Computed values

GGA-PBE run on delta′-dititanium nitride (I41/amd) finished: average DOS within approximately ±0.2 eV of the Fermi level = 0.424 states/eV per atom
GGA-PBE run on cubic BiBa2SbO6, uniaxial [111] strain of +2% finished: calculated smallest valence-to-conduction band gap at the same k-point = 2.572 eV
DFT-LDA run on 1T-tantalum diselenide (P-3m1) finished: average DOS within approximately ±0.2 eV of the Fermi level = 0.490 states/eV per atom, average band velocity magnitude at EF = 5.686 10⁵ m/s
PET-OMat-S (machine-learned potential) run on ZnB2CGe (Pmn21) (remark: without LO-TO splitting) finished: maximum zone-center phonon frequency (no LO-TO splitting) = 1188 cm-1